Calculated properties

At the PBE+U level, Ca2 Mn3 O8 Y1 (space group P4/mmm) shows a formation energy of -2.7 eV/atom.
According to GGA-PBEsol, K1 O6 Sn2 Y1 (space group P4/mmm) has a volume of 13 Å³/atom.